First-principles data

Task: estimate the PBEsol result for Ga2In2AsSb3/InAs (cation first, ε = +0% in InAs).
Answer: magnitude of the barrier strain 1.90 %

Task: estimate the r2SCAN+rVV10 result for La2Si2Th [#127].
Answer: maximum on-site magnetic moment 0.30 μB, J_s 0.12 T, abs(P(E_F)) 18 % and energy of the lowest non-ferromagnetic order relative to the ferromagnetic state 7 meV per magnetic atom

Task: estimate the r2SCAN result for cesium pentafluorotellurate(IV) [#62].
Answer: net magnetization 0.0 μB/atom

Task: estimate the HSE06 result for N2PtTh2 [#164].
Answer: computed energy gap 1.0 eV